Simulation summary

formula; space group; case; method; remark; calculated E_gap [eV]; experiment
Hg3MgZn3Se7; P1; -; HSE; -; 1.30; -
Hf4ZnAlO2; P-6m2; -; LDA (VWN); -; 0.00; -
HfZn; P4/nmm; -; HISS; -; 0.00; -
Zn2GeSiSb3P; P1; on the lattice of Zn2GeSiSb3As; LDA; -; 0.19; -
NiGe3Se2Te2; Cm; -; HISS; doubtful: it relaxed to a cell whose proportions differ from the given one's by over 8%; 0.30; -
GaV4Ge; P4/mmm; +2% biaxial strain parallel to (001); AM05; -; 0.00; -
CsC8 (cesium graphite); P6/mmm; -; N12-SX; -; 0.00; CsC8 (phase not stated): band gap 0 eV (a metal, no gap)
ZrGeO4 (zirconium germanate); I41md; in the unit cell of ZrPbO4; GGA-PBEsol; -; 0.84; -
SrN3I; P21/m; -; HSE; -; 4.11; -
Ga3InPAs3; Pmm2; -; LDA; -; 0.48; -
LaLi3As2; P-3m1; -; HSE; -; 0.85; -
ZrAu2; I4/mmm; -; GGA-PBEsol; -; 0.00; -